Calculated properties

V2DyCaO6 (P1) by r2SCAN+U (remark: 4f moments left out) => largest site-resolved magnetic moment 1.40 μ_B, μ0M 0.32 T, lowest energy among non-FM spin configurations, referenced to FM 3 meV per magnetic atom
erbium nickelate (P21/c) by r2SCAN+U (remark: 4f moments left out) => largest site-resolved magnetic moment 1.48 μ_B, μ0M 0.22 T, lowest energy among non-FM spin configurations, referenced to FM 27 meV per magnetic atom